compound	case	theory	remark	result
amorphous InGaZnO4 (cooled at 270 K/ps)	O atom (neighbours Ga at 1.96 Å (which has 5 O), Zn at 2.09 Å (6 O), In at 2.19 Å (6 O), In at 2.23 Å (6 O)), defect-free, quenched sample 7, 1 eV broadening, energy scale calibrated to ZnO's measured peak	r2SCAN with half a core hole	such values missed their lab check; a learned potential made the glass	onset of the O K-edge absorption (where the cross-section reaches 0.25 Mb) 531.74 eV; centroid of the O K-edge absorption (over 528 to 548 eV) 538.70 eV; peak energy of the O K-edge absorption (1st of 3 peaks) 534.1 eV; peak energy of the O K-edge absorption (2nd of 3 peaks) 537.7 eV; peak energy of the O K-edge absorption (3rd of 3 peaks) 540.3 eV
amorphous Ga-Zn oxide (Ga:Zn = 1:2)	O atom (bonded to 1 Ga and 3 Zn; 3.04 Å from the defect) at an O vacancy holding one H (charge -1; as H on metal; the missing O was bonded to 1 Ga and 3 Zn; nearest metals Ga at 1.8 Å, Zn at 2.1 Å, Zn at 2.2 Å, Zn at 2.8 Å and Zn at 3.2 Å)	LAK on r2SCAN geometries	such values missed their lab check; a learned potential made the glass; metals trap two of the electrons, and in HSE06 such forms are almost never as stable as charge +1	quadrupole coupling C_Q of ¹⁷O -1.89 MHz
polar orthorhombic Hf0.5Zr0.5O2 (space group 29) with cation-site Zn at 3.12% and compensating O vacancies on 1.56% of the O sublattice	(111) film, +2% biaxial strain, one Zr16Hf15ZnO63 SQS, lowest-barrier unconstrained switching path found, 32 f.u.	r2SCAN	not checked against measurements	switching barrier 22.0 meV per formula unit
polar Pca2₁ HfO2 with cation-site Al and anion-site H fractions of 3.12% and 1.56% respectively	fully relaxed, single Hf31AlO63H SQS	HSE06	not checked against measurements	computed band gap (counting any defect levels) 5.88 eV